First-principles data

* hexagonal MoSe2(0001) covered by matlockite-type NdOCl(001): r2SCAN+rVV10 with HSE06 band edges (remark: 4f levels left out) E_v(NdOCl) - E_v(MoSe2) -2.61 eV, E_c(NdOCl) - E_c(MoSe2) 1.93 eV
* film of face-centered cubic Al(110) on hexagonal CaIn2P2(10-10): r2SCAN+rVV10 minimum atom–atom distance between film and substrate 2.43 Å, dipole potential step across the interface 0.803 eV
* Fd-3m Si(111) on Pbcn AlTaO4(010): r2SCAN+rVV10 with HSE06 band edges E_v(Si) - E_v(AlTaO4) 3.79 eV, E_c(Si) - E_c(AlTaO4) -0.0752 eV
* Pm-3m ScF3(100) on F-43m InP(100), fit 2: r2SCAN+rVV10 with HSE06 band edges E_v(ScF3) - E_v(InP) -4.57 eV, E_c(ScF3) - E_c(InP) 2.84 eV
* film of tetragonal TiAl3(112) on orthorhombic TlF(100): r2SCAN+rVV10 (remark: this method failed a lab check: work of separation) ideal work of separation 0.676 J/m²
* AlGeTe3 (R-3): r2SCAN+rVV10 lightest principal electron mass 0.24 m_e, electron effective mass in the heaviest direction 0.82 m_e, energy separation to the next conduction band at the CBM 0.25 eV, smallest splitting between the lowest and next conduction bands near the conduction band minimum 0.11 eV, absolute CBM offset between spin channels 0.00 eV, lowest hole effective mass in any crystal direction 0.33 m_e
* Pnma YScO3(001) on Fd-3m Si(100), fit 3: r2SCAN+rVV10 ideal work of separation 1.42 J/m², minimum atom–atom distance between film and substrate 1.73 Å, dipole potential step across the interface -2.51 eV
* Au2BaGeSe4 (I222): DD-r2SCANH with spin-orbit coupling calculated bandgap energy 1.27 eV
* cubic CsPbCl3(110) covered by cubic InSb(110): r2SCAN+rVV10 with HSE06 band edges E_v(InSb) - E_v(CsPbCl3) 1.34 eV, E_c(InSb) - E_c(CsPbCl3) -0.125 eV
* cubic CaO(100) covered by B3 BeTe(110): r2SCAN+rVV10 with HSE06 band edges E_v(BeTe) - E_v(CaO) 1.85 eV, E_c(BeTe) - E_c(CaO) -1.08 eV
* film of rhombohedral SrCN2(11-20) on monoclinic Ga2O3(100), coincidence cell 2: r2SCAN+rVV10 ideal work of separation 0.817 J/m², minimum atom–atom distance between film and substrate 2.01 Å, dipole potential step across the interface -1.43 eV
* film of GaSe(0001) (P6_3/mmc) on cubic BaS(100): r2SCAN+rVV10 ideal work of separation 0.298 J/m², minimum atom–atom distance between film and substrate 3.69 Å, dipole potential step across the interface 0.247 eV
* P4/nmm WO3(001) on I41/amd In2S3(001): r2SCAN+rVV10 with HSE06 band edges E_v(WO3) - E_v(In2S3) -1.50 eV, E_c(WO3) - E_c(In2S3) -1.77 eV
* Ti2C (P4_2/mnm): r²SCAN bulk modulus 194 GPa
* film of tetragonal Ba2PbO4(001) on cubic KHgF3(100), coincidence cell 2: r2SCAN+rVV10 ideal work of separation 1.73 J/m², minimum atom–atom distance between film and substrate 2.14 Å, dipole potential step across the interface -0.243 eV
* rhombohedral RbErS2(0001) covered by rhombohedral TlErS2(0001): r2SCAN+rVV10 with HSE06 band edges (remark: 4f levels left out) E_v(TlErS2) - E_v(RbErS2) 1.23 eV, E_c(TlErS2) - E_c(RbErS2) -0.122 eV